DFT results

## BaSr4O5 [C2/m], (010) surface, 3.7 Å film
HISS results
remark: doubtful: it includes the strain energy of another functional's geometry
surface formation energy: 0.89 J/m²

## C4 Hf2 Mo1 Nb1 [R3m, #160], (11-20)-oriented surface, 8.0 Å film
MACE-MPA-0 (machine-learned potential) results
surface formation energy: 2.68 J/m²

## F6 Fe1 Fr3 [Fm-3m, #225], (110)-oriented surface, 13.5 Å film
r2SCAN results
surface formation energy: 0.21 J/m²

## In2 N3 Sc1 [P3m1, #156], (11-20)-oriented surface, 5.2 Å film
PET-MAD-S 1.6 (machine-learned potential) results
surface formation energy: 1.59 J/m²

## Pt2AuZn7 [P3m1], (11-20) surface, 4.3 Å film
HSE06 results
remark: doubtful: it includes the strain energy of another functional's geometry
surface formation energy: 0.83 J/m²

## Co1 Ir8 [I4/mmm, #139], (100)-oriented surface, 4.0 Å film
PBEsol results
surface formation energy: 3.30 J/m²

## F6 Ge1 Li2 [P42/mnm, #136], (101)-oriented surface, 8.1 Å film
PBEsol results
surface formation energy: 0.26 J/m²

## Nb6 Pd1 V1 [I4/mmm, #139], (100)-oriented surface, 9.1 Å film
optB88-vdW results
remark: doubtful: it includes the strain energy of another functional's geometry
surface formation energy: 2.22 J/m²

## SrZnGa [P63/mmc], (11-20) surface, 4.5 Å film
r2SCAN+SOC results
remark: doubtful: it includes the strain energy of another functional's geometry
surface formation energy: 0.85 J/m²

## Ag1 Cu2 La8 [C2/m, #12], (010)-oriented surface, 7.7 Å film
HSE06 results
remark: doubtful: it includes the strain energy of another functional's geometry
surface formation energy: 0.79 J/m²

## Pd3 Ru1 Sc4 [P4/mmm, #123], (110)-oriented surface, 6.8 Å film
HSE06 results
remark: doubtful: it includes the strain energy of another functional's geometry
surface formation energy: 1.55 J/m²

## Np2 Se5 [P42/nmc, #137], (001)-oriented surface, 15.5 Å film
rVV10 results
remark: doubtful: it includes the strain energy of another functional's geometry
surface formation energy: 0.52 J/m²

## Ni2 Pt1 Ru1 [I-4m2, #119], (100)-oriented surface, 5.4 Å film
MACE-MPA-0 (machine-learned potential) results
surface formation energy: 2.23 J/m²

## Ca6 Ga1 Zn1 [I4/mmm, #139], (100)-oriented surface, 13.1 Å film
r2SCAN results
surface formation energy: 0.60 J/m²

## As4 Ti1 Zr3 [P3m1, #156], (11-20)-oriented surface, 9.3 Å film
r2SCAN+SOC results
remark: doubtful: it includes the strain energy of another functional's geometry
surface formation energy: 1.51 J/m²

## As2 B4 P1 Sb1 [R3m, #160], (11-20)-oriented surface, 6.8 Å film
PET-MAD-S 1.6 (machine-learned potential) results
surface formation energy: 1.43 J/m²

## Al1 Ba1 Sr1 Zn1 [R3m, #160], (11-20)-oriented surface, 4.5 Å film
r2SCAN+SOC results
remark: doubtful: it includes the strain energy of another functional's geometry
surface formation energy: 0.57 J/m²

## Ga3 Ir1 La1 [I4mm, #107], (100)-oriented surface, 6.4 Å film
r2SCAN results
surface formation energy: 1.25 J/m²

## YScZnIn [F-43m], (110) surface, 10.0 Å film
r2SCAN+rVV10 results
surface formation energy: 1.29 J/m²

## Al5 Pd6 [Immm, #71], (001)-oriented surface, 6.4 Å film
r2SCAN results
surface formation energy: 1.35 J/m²

## Ba2 Br2 Hg1 O2 [C2/m, #12], (010)-oriented surface, 6.4 Å film
PBEsol results
surface formation energy: 0.49 J/m²

## MgTe [Pmmn], (010) surface, 14.0 Å film
PBEsol results
surface formation energy: 0.26 J/m²

## Pt1 Ta5 [Cmmm, #65], (010)-oriented surface, 13.5 Å film
PBEsol results
surface formation energy: 3.09 J/m²

## Al1 Ga1 N1 P1 [P3m1, #156], (11-20)-oriented surface, 7.0 Å film
PBEsol results
surface formation energy: 0.45 J/m²